| formula | space group | theory | result |
|---|---|---|---|
| NaSnBr3 | R3c | HSE06 | calculated least direct gap 3.11 eV |
| LiSnAsTe | Pca21 | r2SCAN | volume 30 Å³/atom |
| LiLuI3 | P6322 | r²SCAN+rVV10 | density 5.81 g/cm³; energy above competing phases 114 meV/atom; cohesive energy 3.37 eV/atom; states at Fermi level 0.31 per eV per atom |
| CoRhAl2 | Fm-3m | r2SCAN | density 7.19 g/cm³; energy above competing phases 18 meV/atom; cohesive energy 5.17 eV/atom; states at Fermi level 0.24 per eV per atom |